The etch step *Hf + *OH + HCl(g) → *Hf-Cl + H2O(g) (HCl turning OH into H2O) on aminated monoclinic HfO2(001), with 3.8 bridging NH2 and 3.8 bridging OH per nm² (1.06 nm² cell) was studied in r²SCAN+rVV10 (remark: the path doesn't form the gaseous product; the surface is metastable, as it has a lower form), where its ZPE correction to the activation energy from the adsorbed state equals -0.05 eV and its ΔZPE of the transition state relative to the separated reactants equals 0.00 eV.

Within r²SCAN+rVV10, the reaction O-H* + GeF4 → O-GeF3* + HF (first ligand exchange) on α-cristobalite SiO2(101) with 4.9 single silanols per nm² (1.63 nm² cell) (remark: the saddle covers only part of the step) is found to have a ZPE correction to the activation energy relative to the adsorbed state of -0.05 eV and a ΔZPE (separated reactants → transition state) of -0.01 eV.

Within r²SCAN+rVV10, the reaction Ge-H* + SiH2Cl2 → Ge-Cl* + SiH3Cl (ligand's swap with surface hydrogen) on Ge(100)-2×1 with both atoms of every dimer capped by a single H (surface cell area 1.28 nm²) is found to have a ZPE correction to the activation barrier, relative to the adsorbed state of -0.02 eV, a ZPE(TS) − ZPE(separated reactants) of 0.00 eV, a ZPE shift of the initial-state adsorption energy (before reaction) of 0.02 eV and a zero-point vibrational energy (ZPVE) correction to the reaction energy between separated reactants and separated products of -0.01 eV.

The etch step (*Ge)(*Si)(*SiCl)SiCl + Cl(g) → (*Si)(*SiCl)SiCl2 + *Ge• (Cl• breaking the Si-Ge back bond, from the Si side; Ge in place of one of the site's Si neighbours) on mono-Cl-terminated Si(100)-(2×1) (one Cl bonded to each dimer atom) (surface unit cell of 1.18 nm²) was studied in r²SCAN+rVV10 (remark: its electronic state is in doubt; other bonds change too; the etchant has already bound at the start; the path was followed in a higher electronic state; the saddle may be that of another motion), where its zero-point correction to the activation barrier (from an intermediate) equals -0.03 eV.

Within r²SCAN+rVV10, the reaction AsH2C(CH3)3(g) + CH3* → AsHC(CH3)3* + CH4(g) (exchange with a surface group; the molecule's H atom bonds to the surface group's C atom, and the rest of the molecule stays on the surface) at a surface Ga atom on otherwise clean GaP(001)-2×4 with mixed dimers (a neighbouring P bears H, 2.36 nm² cell) is found to have a ZPE correction to the activation energy relative to the adsorbed state of -0.09 eV, a ΔZPE (separated reactants → transition state) of -0.08 eV, a ZPE(adsorbed pre-reaction complex) − ZPE(separated reactants) of 0.01 eV and a change in zero-point energy from isolated reactants to isolated products of 0.03 eV.

The reaction Zn(C2H5)2(g) → ZnC2H5* + C2H5* (dissociative adsorption) at two atoms of one trimer (bare As and bare As) on clean GaAs(111)B-2×2 (1.66 nm² cell) was studied in r²SCAN+rVV10, where its ZPE correction to the activation barrier, relative to the adsorbed state equals -0.02 eV, its ZPE(TS) − ZPE(separated reactants) equals 0.00 eV, its ZPE shift of the initial-state adsorption energy (before reaction) equals 0.02 eV and its ZPE contribution to the overall reaction energy, from the separated reactants to the product equals 0.06 eV.

Within r²SCAN+rVV10, the ligand transfer F* + SiHCl(CH3)2 → H* + SiFCl(CH3)2, which hands H to a top Al atom (originally bonded to 2 O and 2 F) on (0001) surface of fluorinated α-Al$_2$O$_3$, 10.2 F atoms/nm² (surface unit cell of 1.37 nm²) (remark: the starting site has a lower form) is found to have a ZPE correction to the activation energy from the adsorbed state of 0.00 eV, a ΔZPE of the transition state relative to the separated reactants of 0.03 eV, a zero-point energy change upon adsorption prior to reaction of 0.03 eV and a zero-point vibrational energy correction to the overall reaction energy, separated reactants to separated products of -0.02 eV.